When holes in Ca2MgBiN (space group P4/mmm) is calculated with r²SCAN+SOC (remark: The undoped crystal's own electrons and holes change the coefficient by 10 μV/K or more up to 10²⁰ per cm³ at 300 K, up to 10²⁰ at 600 K and up to 10²⁰ at 900 K, and the second set's often at heavier doping and lower temperature too. Those values hang on the overlap, and on giving electrons and holes the same relaxation time. r2SCAN can close a real gap. HSE06 gives these bands no gap), the Seebeck coefficient at 300 K (doping 1e+18 per cm³) is 23 μV/K, the Seebeck coefficient at 300 K (doping 1e+19 per cm³) is 33 μV/K, the Seebeck coefficient at 300 K (doping 1e+20 per cm³) is 45 μV/K and the Seebeck coefficient at 300 K (doping 1e+21 per cm³) is 19 μV/K. We ran r²SCAN+rVV10 on Bi2Te2S (space group P21/m) and found that its isochoric specific heat at 298 K is 0.172 J/(g K). When electron carriers in Ca<sub>2</sub>BiO<sub>6</sub>As (space group Cmc2<sub>1</sub>) is calculated with r²SCAN+SOC, the highest power factor over relaxation time (300 K) is 9.7 ×10¹⁰ W/(m K² s), the highest power factor over relaxation time (600 K) is 19 ×10¹⁰ W/(m K² s) and the highest power factor over relaxation time (900 K) is 24 ×10¹⁰ W/(m K² s). We ran r2SCAN on Mo and found that its mean linear thermal expansion (1000 K) is 5.4 ppm/K and its mean linear thermal expansion (1300 K) is 5.4 ppm/K. When UMnBa<sub>2</sub>O<sub>6</sub> (space group Fm-3m) is calculated with r²SCAN+U (remark: has imaginary modes), the most imaginary phonon frequency is -84 cm-1 and the highest phonon frequency is 705 cm-1. We ran HSE06 on In 3d5/2 core-level photoemission in chalcopyrite InCuTe<sub>2</sub> and found that its binding energy from the valence band top is 441.95 eV. We ran r2SCAN on CuErSb<sub>2</sub> (space group P4/nmm) and found that its electron phonon coupling lambda is 0.42, its three lowest branches share of lambda is 30 %, its superconducting temperature without 4f moments is 0.23 K, its superconducting temperature anisotropic without 4f moments is 0.35 K, its superconducting temperature by McMillan's formula without 4f moments is 0.29 K and its superconducting temperature by Allen and Dynes formula without 4f moments is 0.29 K. We ran HSE06 on Li6CoO4 (space group P42/nmc) and found that its electronic permittivity is 3.02, its refractive index is 1.74, its birefringence is 0.040, its reflectance below the gap is 0.073 and its electronic polarisability is 9.38 Å³ per formula unit.